Compound; Symmetry; Case; Method; Remark; Result
[Sr(HSO4)(H2O)7]⁺(aq) = [Sr(SO4)(H2O)7](aq) + H⁺(aq); -; ligand, in any protonation state: sulfate; ωB97M-V/SMD//B3LYP-D4 with no outer waters and a literature proton hydration energy; "this method missed its lab check; the method's mean absolute error on like measurements is 4.1 log units"; "dissociation constant (pKa, 25 °C) 0.3; ΔrG⦵(25 °C) 1.9 kJ mol⁻¹"
amorphous In-Zn oxide (In:Zn = 2:1); -; "In atom (neighbours O at 2.02, 2.27, 2.27 and 2.30 Å; H at 1.77 Å; nearest metal In at 3.01 Å; 1.77 Å from the defect) at an O vacancy holding one H (charge -1; as H on metal; the missing O was bonded to 3 In and 1 Zn; nearest metals In at 1.8 Å, In at 2.3 Å, Zn at 2.7 Å, In at 3.7 Å and In at 3.8 Å)"; r2SCAN ΔSCF; "not checked against measurements; a learned potential made the glass; it may ionize in a larger cell; metals trap two of the electrons, and in HSE06 such forms are almost never as stable as charge +1; without the cell's charged background, about 0.2 eV higher per unit of positive charge"; In 3d XPS binding energy shift vs. the mean over In atoms in the defect-free film 0.32 eV
decomposition of adsorbed CCHCHCC to adsorbed CCHCHC and adsorbed atomic carbon on the Rh(100) surface; -; -; r2SCAN+rVV10//rev-vdW-DF2; not checked against measurements; energy of reaction with all species adsorbed separately -1.31 eV
dissociation step CO(a) → C(a) + O(a) on Mo(110) with a pre-existing adlayer of 6.2 Br atoms per nm²; -; 1.12 nm² of surface per periodic cell; r2SCAN+rVV10//rev-vdW-DF2; "the same calculation in rev-vdW-DF2 missed its lab check on clean surfaces' barriers; the barrier may be too high, as the path starts above the reactants' lowest state; any barrier to entering the layer is left out"; apparent activation energy relative to the gas-phase reactant -0.97 eV
AlN; -; Ge–B complex (GeAl–BAl), charge +1, atom: B with 4 N at 1.64 to 1.78 Å, part of the defect; HSE06 ΔSCF on r2SCAN geometries; such values missed their lab check, which had only other elements; B 1s binding energy minus that of boron substituting for aluminum in charge state 0 0.60 eV
HfZrO4; Pc, monoclinic; Ta–Si complex (TaHf–SiHf), polar orthorhombic phase, Hf and Zr in alternate (001) planes, charge 0, spin 1/2, about C1 symmetry, nucleus: Ta with 7 O at 1.95 to 2.39 Å, part of the defect and with the most spin; HSE06; this charge is never the stable one; "spin density integrated over the atom's Voronoi cell 0.679 electrons; net s-electron spin within the atom's projector augmented-wave sphere 0.080 electrons; p contribution to the site's PAW-sphere spin magnetisation 0.001 electrons; d-orbital spin population in the atom's PAW sphere 0.675 electrons; f-electron spin density integrated over the atomic PAW sphere 0.001 electrons"
hydroxyl-terminated monoclinic ZrO2(001) with 7.5 bridging OH/nm², loaded with 3.7 HF/nm²; -; simulation cell with a 1.07 nm² cross-section parallel to the surface; r2SCAN+rVV10; from a provisional projection; "pre-modification mean ICOHP of the back bonds to Zr that survive, at surface O that becomes bonded to 1 added H -6.25 eV; bond-averaged ICOHP for intact back bonds from surface O with 1 added H to neighboring Zr, after modification -4.02 eV"
(101) surface of α-cristobalite SiO2 with 4.9 Q³ silanols per nm²; -; "reaction O-ZnCl* + H2O → O-Zn(OH)* + HCl (co-reactant's ligand exchange; following O-H* + ZnCl2 → O-ZnCl* + HCl; the grafted Zn is bonded to one O and one OH of the surface), calculated in a cell of 1.63 square nanometers"; r2SCAN+rVV10; -; "saddle-point distance R(Zn···O) of the bond formed in the reaction 1.84 Å; saddle-point distance R(H···O) of the bond formed in the reaction 1.15 Å; saddle-point distance R(H···Cl) of the bond formed in the reaction 1.50 Å; transition-state O-H bond length, shorter of the two bonds broken 1.26 Å; interatomic O-H distance at the TS for the longer of two bonds that break 1.26 Å; TS bond length of the scissile Zn-Cl bond 3.66 Å"